compound; space group; method; result
Fe2Pd3Pt4; C2/m, No. 12; r2SCAN; "spontaneous magnetization 0.79 T; spin polarisation at the Fermi level -35 %"
Zr8In2C3N3; P-3m1; r2SCAN; maximum ρλ over the transport axes 67.0 ×10⁻¹⁶ Ω m²
ScNiRhGe3; I4/mmm, No. 139; r2SCAN; "R at λ = 450 nm 52 %; R at λ = 550 nm 54 %; R at λ = 633 nm 54 %; R at λ = 650 nm 55 %"
strontium metavanadate; Pnma, No. 62; r2SCAN; "hole effective mass along b 8.2 m0; hole effective mass along [001] 9.1 m0; hole eff. mass (a direction) 10 m0"
Y6Sn2AsTe3; C2/m, No. 12; r2SCAN+rVV10; "EF-referenced center of mass of the occupied As 4s partial DOS -11.22 eV; number of electrons in occupied 4p states per As atom 4.0; EF-referenced center of mass of the occupied As 4p partial DOS -3.15 eV; number of electrons in occupied 5s states per Te atom 1.6; EF-referenced center of mass of the occupied Te 5s partial DOS -12.37 eV; number of electrons in occupied 5p states per Te atom 4.6"
K3NbO3S; P21/m; r2SCAN; V/N 22.4 Å^3/atom
Ag2ZnBr2Cl2; Pmn2_1, No. 31; r2SCAN+rVV10; heat of formation -0.81 eV/atom
Mg2Pt4Si3; Cmce, No. 64; r2SCAN; "unscreened Drude plasma frequency ħω_p 4.75 eV; minimum unscreened plasma energy over polarizations 4.18 eV; energy of the lowest plasmon mode 19.85 eV; localized surface plasmon resonance quality factor −ε1/ε2 at 633 nm 0.43; solar absorptance at zero transmittance 37 %; visible transmittance T_vis at a film thickness of 10 nm 34 %"
Zn2PdCl6; C2/c; HSE06; theoretical energy band gap 3.17 eV
C2H4Cl2Pt; P-1, No. 2; r2SCAN+rVV10; "m* of holes at 29° from the normal to (001) 15 m0; effective hole mass along a direction 28° from the a axis 34 m0"
CsYPuBr6; P-31c, No. 163; r2SCAN+U; "principal EFG component Vzz at the Cs site -2.54 ×10²¹ V/m²; asymmetry parameter of the electric field gradient at Cs 0.00; Cs quadrupolar coupling magnitude 0.211 MHz; highest zero-field quadrupole resonance frequency of the Cs nuclei 0.045 MHz; principal EFG component Vzz at the Y site -0.96 ×10²¹ V/m²; asymmetry parameter of the electric field gradient at Y 0.00"
MgNi2Al2; P4/mbm, No. 127; r2SCAN; "Ni–Al nearest-neighbor distance 2.47 Å; Mg–Ni nearest-neighbor distance 2.66 Å"
Sr2Pt2Au; C2/c, No. 15; r2SCAN; "Sr-4d N(EF) per eV per Sr atom 0.20; Pt-5d N(EF) per eV per Pt atom 0.16; Au-5d N(EF) per eV per Au atom 0.069"
RbLiOsBr6; P312, No. 149; r2SCAN+rVV10; heat of formation -0.92 eV/atom
dizirconium silicide; I4/mcm, No. 140; r2SCAN; "avg. Bader charge (Zr) 0.83 e; avg. Bader charge (Si) -1.66 e"
matlockite-type lead fluorobromide; -; r2SCAN; "hole eff. mass (ab plane) 1.1 m0; hole effective mass along [001] 1.1 m0"
Li2PbRuF8; C2/m, No. 12; r2SCAN shifted to the HSE06 gap; "static refractive index n(0) 1.64; ε∞ 2.69; refractive index n (λ = 589 nm) 1.66; long-wavelength birefringence 0.094; Δn(589 nm) 0.103; energy at which direct absorption first reaches 1 per micrometre 2.76 eV"
BaPd5Si2; Immm, No. 71; r2SCAN; "Im ε_inter at ħω = 0.5 eV 49; Im ε_inter at ħω = 0.75 eV 36; Im ε_inter at ħω = 1 eV 29; Im ε_inter at ħω = 1.25 eV 21; Im ε_inter at ħω = 1.5 eV 19; Im ε_inter at ħω = 2 eV 16"
TiTa2S6; C2/m, No. 12; r2SCAN+rVV10; "C_abs/V of a small sphere in water (400–700 nm) 21 μm²/μm³; C_abs/V of a small sphere in water (700–1350 nm) 8.1 μm²/μm³"
La2InSn5; Pbam, No. 55; r2SCAN; "Im ε_inter at ħω = 3 eV 11; Im ε_inter at ħω = 5 eV 6.4"
BaCuIn2Ge; I4mm, No. 107; r2SCAN; average interband ε₂ between 800 and 2500 nm 18
LaNiPtSb2; P4/nmm, No. 129; r2SCAN; "Im ε_inter at ħω = 3 eV 11; Im ε_inter at ħω = 5 eV 8.2"
MoIr2Zn; P4/mmm; r2SCAN; heat of formation -0.33 eV/atom
C15H11NO4; P-1, No. 2; r2SCAN+rVV10; "Bader volume averaged over C sites 9.6 Å³; Bader volume averaged over H sites 5.7 Å³; Bader volume averaged over O sites 16.2 Å³; Bader volume averaged over N sites 10.7 Å³"
Zr4Nb2Au3C3; C2/c, No. 15; r2SCAN; "Zr-4d N(EF) per eV per Zr atom 0.72; Nb-4d N(EF) per eV per Nb atom 0.76; Au-5d N(EF) per eV per Au atom 0.093; C-2p N(EF) per eV per C atom 0.15"
LiPb2SbSe4; Imma, No. 74; r2SCAN+rVV10; "principal EFG component Vzz at the Li site -0.02 ×10²¹ V/m²; principal EFG component Vzz at the Sb site -6.79 ×10²¹ V/m²; asymmetry parameter of the electric field gradient at Sb 0.08; Sb quadrupolar coupling magnitude 89.1 MHz; highest zero-field quadrupole resonance frequency of the Sb nuclei 26.7 MHz"
Ca2Au4Al3Ge; P-4m2, No. 115; r2SCAN; bulk modulus 87 GPa
Ac3Al5SnO14; P321; r2SCAN; "number of electrons in occupied 5s states per Sn atom 0.6; occupied Sn 5s band center relative to the valence band maximum -5.91 eV; number of electrons in occupied 5p states per Sn atom 0.9; occupied Sn 5p band center relative to the valence band maximum -3.29 eV; number of electrons in occupied 2p states per O atom 5.1; occupied O 2p band center relative to the valence band maximum -1.85 eV"
Sr4Pd3P; Pmm2, No. 25; r2SCAN; "Sr-4d N(EF) per eV per Sr atom 0.41; Pd-4d N(EF) per eV per Pd atom 0.11; P-3p N(EF) per eV per P atom 0.32"
AgHg2InS4; I-42m, No. 121; r2SCAN+rVV10; "number of electrons in occupied 5p states per In atom 1.6; number of electrons in occupied 3p states per S atom 4.9; occupied S 3p band center relative to the valence band maximum -2.92 eV"
Pt3CuAs8; R-3, No. 148; r2SCAN; D(EF) 0.31 per eV per atom
YMgRh4Ga2; P4/mmm, No. 123; r2SCAN; "number of electrons in occupied 4d states per Y atom 2.2; EF-referenced center of mass of the occupied Y 4d partial DOS -3.07 eV; number of electrons in occupied 4d states per Rh atom 8.5; EF-referenced center of mass of the occupied Rh 4d partial DOS -2.34 eV; number of electrons in occupied 4s states per Ga atom 1.2; EF-referenced center of mass of the occupied Ga 4s partial DOS -7.04 eV"